Calculated properties

Sb₅P₆O₂₄ (space group P1)
functional: r2SCAN shifted to the HSE06 gap
n at 589 nm along the indicatrix axis 43° from the crystallographic c axis: 1.80
real part of the refractive index at 589 nm with the electric field 55° off the a axis: 1.81
refractive index at 589 nm for light polarized at 44° to b: 1.86

Bi₂GaPd₈ (space group C2/m)
functional: r²SCAN
heat of formation: -0.31 eV/atom